First-principles data

According to r2SCAN+rVV10, F2 adsorbed on TiN(111), with a full layer of NH in the places of the next N (coverage 1.08 per nm², reacted: split into 2 × F (on Ti), 1 F-F bond opened) (remark: an idealized termination) has a shortest bond length between an F atom of the adsorbate and an Ti atom of the surface of 1.83 Å and a shortest N-H···F hydrogen bond length, from surface H to acceptor F of 2.20 Å.

At the rev-vdW-DF2 level, WF6 on clean C54-TiSi2(001) (molecular adsorption, coverage 0.64 nm⁻²) (remark: the thin slab distorts; the surface is metastable, as it has a lower form; at best metastable, as a reacted form is lower in r2SCAN+rVV10) shows a shortest bond length between an F atom of the adsorbate and an Ti atom of the surface of 1.96 Å.